First-principles data

[PBE] Ba3SnTi2O9 in P4/mmm, (100) plane strained biaxially by +1%, remaining dimensions unchanged: ⟨dNN⟩ = 2.191 Å, d_min(Sn–first shell) = 2.039 Å, longest Sn–X distance (X = first-shell neighbor) = 2.160 Å
[PBE] monoclinic Nb6C5 in C2/m, +2.4% strain along [100], no Poisson relaxation: ⟨dNN⟩ = 2.150 Å, d_min(C–first shell) = 2.124 Å, longest C–X distance (X = first-shell neighbor) = 2.320 Å
[PBEsol] Ge3Si in P3m1, (0001) plane strained biaxially by +2.4%, remaining dimensions unchanged: ⟨dNN⟩ = 2.458 Å, d_min(Si–first shell) = 2.434 Å, longest Si–X distance (X = first-shell neighbor) = 2.466 Å
[PBE] rosiaite-type lead metaantimonate, (11-20) plane strained biaxially by +1.5%, remaining dimensions unchanged: ⟨dNN⟩ = 2.091 Å, d_min(Sb–first shell) = 2.022 Å, longest Sb–X distance (X = first-shell neighbor) = 2.030 Å
[r2SCAN] Al4Se3S, atomically thin sheet: ⟨dNN⟩ = 2.397 Å, separation of the outermost nuclei along the surface normal = 4.903 Å, lattice parameter a = 3.709 Å, length of lattice vector b = 6.418 Å, ⟨d⟩ from the Al site to its 4 NNs = 2.456 Å
[PBEsol] SnVGe2 in P-4m2, lattice parameters set to SnSiGe2 values: ⟨dNN⟩ = 2.465 Å, ⟨d⟩ from the V site to its 4 NNs = 2.404 Å
[r2SCAN] Sn3Si7 in I-4m2, +1.5% strain along [001], no Poisson relaxation: ⟨dNN⟩ = 2.481 Å, d_min(Si–first shell) = 2.414 Å, longest Si–X distance (X = first-shell neighbor) = 2.574 Å
[PBE] ZrV2H4 in I41/a, (110) plane strained biaxially by +3.6%, remaining dimensions unchanged: ⟨dNN⟩ = 1.876 Å, d_min(H–first shell) = 1.834 Å, longest H–X distance (X = first-shell neighbor) = 2.203 Å